{"formula": "Ti2NbGa", "sg": "Cmcm, #63", "xc": "DFT-PBEsol", "electron-phonon-coupling-weighted log-average phonon energy [meV]": 20.3, "clean-limit London penetration depth [nm]": 76, "intrinsic coherence length ξ0 [nm]": 265, "spread of SC gap Δ(k) over the FS [%]": 43, "λep⟨(ħω)²⟩ [meV²]": 238}
{"formula": "SrPtAs", "sg": "P6_3/mmc, #194", "xc": "DFT-PBEsol", "electron-phonon-coupling-weighted log-average phonon energy [meV]": 9.5, "clean-limit London penetration depth [nm]": 56, "intrinsic coherence length ξ0 [nm]": 92, "spread of SC gap Δ(k) over the FS [%]": 48, "λep⟨(ħω)²⟩ [meV²]": 102}
{"formula": "Be", "sg": "P-3m1", "xc": "DFT-r2SCAN", "electron-phonon-coupling-weighted log-average phonon energy [meV]": 60.2, "r2SCAN product λ⟨ω²⟩ of EPC constant and mean square phonon frequency [meV²]": 506}
{"formula": "TbSc4S5", "sg": "I4/m, #87", "xc": "DFT-PBEsol", "electron-phonon-coupling-weighted log-average phonon energy [meV]": 16.2, "clean-limit London penetration depth [nm]": 42, "intrinsic coherence length ξ0 [nm]": 83, "spread of SC gap Δ(k) over the FS [%]": 55, "λep⟨(ħω)²⟩ [meV²]": 301}
{"formula": "MoZnAl2", "sg": "I4/mmm, #139", "xc": "DFT-r2SCAN", "electron-phonon-coupling-weighted log-average phonon energy [meV]": 18.1, "clean-limit London penetration depth (r2SCAN) [nm]": 70, "r2SCAN superconducting coherence length in the clean limit [nm]": 715, "r2SCAN product λ⟨ω²⟩ of EPC constant and mean square phonon frequency [meV²]": 207}
{"formula": "Ti6PdSb", "sg": "Pm-3, #200", "xc": "DFT-PBEsol", "electron-phonon-coupling-weighted log-average phonon energy [meV]": 20.6, "clean-limit London penetration depth [nm]": 106, "intrinsic coherence length ξ0 [nm]": 91, "spread of SC gap Δ(k) over the FS [%]": 46, "λep⟨(ħω)²⟩ [meV²]": 271}
{"formula": "RbIrAs", "sg": "P4/nmm, #129", "xc": "DFT-r2SCAN", "electron-phonon-coupling-weighted log-average phonon energy [meV]": 11.9, "r2SCAN product λ⟨ω²⟩ of EPC constant and mean square phonon frequency [meV²]": 75}
{"formula": "B2 LuPd", "xc": "DFT-PBEsol", "electron-phonon-coupling-weighted log-average phonon energy [meV]": 9.2, "λep⟨(ħω)²⟩ [meV²]": 31}
{"formula": "Li2HgAl", "sg": "F-43m, #216", "xc": "DFT-PBEsol", "electron-phonon-coupling-weighted log-average phonon energy [meV]": 16.9, "λep⟨(ħω)²⟩ [meV²]": 231}
{"formula": "BaRhIrAs2", "sg": "I-4m2", "xc": "DFT-PBEsol", "electron-phonon-coupling-weighted log-average phonon energy [meV]": 12.1, "clean-limit London penetration depth [nm]": 59, "intrinsic coherence length ξ0 [nm]": 361, "spread of SC gap Δ(k) over the FS [%]": 42, "λep⟨(ħω)²⟩ [meV²]": 125}
{"formula": "Pa2O2N", "sg": "P-3m1, #164", "xc": "DFT-PBEsol", "electron-phonon-coupling-weighted log-average phonon energy [meV]": 23.6, "λep⟨(ħω)²⟩ [meV²]": 319}
{"formula": "Zr3Cd2", "sg": "I4/mmm, #139", "xc": "DFT-PBEsol", "electron-phonon-coupling-weighted log-average phonon energy [meV]": 13.0, "clean-limit London penetration depth [nm]": 58, "intrinsic coherence length ξ0 [nm]": 585, "λep⟨(ħω)²⟩ [meV²]": 111, "superconducting thermodynamic critical field Bc at T = 0 K [mT]": 8}
{"formula": "B19 AuCd", "sg": "Pmma", "xc": "DFT-PBEsol", "electron-phonon-coupling-weighted log-average phonon energy [meV]": 6.8, "λep⟨(ħω)²⟩ [meV²]": 31}
{"formula": "Ba2CuS2Cl2", "sg": "I4/mmm, #139", "xc": "DFT-PBEsol", "electron-phonon-coupling-weighted log-average phonon energy [meV]": 14.5, "λep⟨(ħω)²⟩ [meV²]": 134}
{"formula": "BaSr2", "sg": "P-3m1, #164", "xc": "DFT-PBEsol", "electron-phonon-coupling-weighted log-average phonon energy [meV]": 5.3, "λep⟨(ħω)²⟩ [meV²]": 9}
{"formula": "1T-ZrTe2", "xc": "DFT-PBEsol", "electron-phonon-coupling-weighted log-average phonon energy [meV]": 12.1, "clean-limit London penetration depth [nm]": 73, "intrinsic coherence length ξ0 [nm]": 2947, "λep⟨(ħω)²⟩ [meV²]": 78}
{"formula": "CaPdCd2", "sg": "Cmcm, #63", "xc": "DFT-PBEsol", "electron-phonon-coupling-weighted log-average phonon energy [meV]": 10.2, "λep⟨(ħω)²⟩ [meV²]": 55}
{"formula": "ScRhPdPb", "sg": "I-4m2", "xc": "DFT-PBEsol", "electron-phonon-coupling-weighted log-average phonon energy [meV]": 11.0, "λep⟨(ħω)²⟩ [meV²]": 70}
{"formula": "RbReO3", "sg": "Pm-3m, #221", "xc": "DFT-PBEsol", "electron-phonon-coupling-weighted log-average phonon energy [meV]": 41.3, "λep⟨(ħω)²⟩ [meV²]": 559}
{"formula": "SrAu", "sg": "Cmcm, #63", "xc": "DFT-PBEsol", "electron-phonon-coupling-weighted log-average phonon energy [meV]": 8.4, "λep⟨(ħω)²⟩ [meV²]": 25}
{"formula": "Ra2CuCd", "sg": "R3m", "xc": "DFT-PBEsol", "electron-phonon-coupling-weighted log-average phonon energy [meV]": 5.8, "λep⟨(ħω)²⟩ [meV²]": 19}
{"formula": "Hf2NS", "sg": "P63/mmc", "xc": "DFT-PBEsol", "electron-phonon-coupling-weighted log-average phonon energy [meV]": 20.6, "clean-limit London penetration depth [nm]": 47, "intrinsic coherence length ξ0 [nm]": 122, "spread of SC gap Δ(k) over the FS [%]": 42, "λep⟨(ħω)²⟩ [meV²]": 621}
{"formula": "Lu2IrPt", "sg": "Fm-3m", "xc": "DFT-PBEsol", "electron-phonon-coupling-weighted log-average phonon energy [meV]": 7.7, "λep⟨(ħω)²⟩ [meV²]": 25}
{"formula": "SrRu2Ge2", "sg": "I4/mmm", "xc": "DFT-PBEsol", "electron-phonon-coupling-weighted log-average phonon energy [meV]": 14.8, "λep⟨(ħω)²⟩ [meV²]": 73}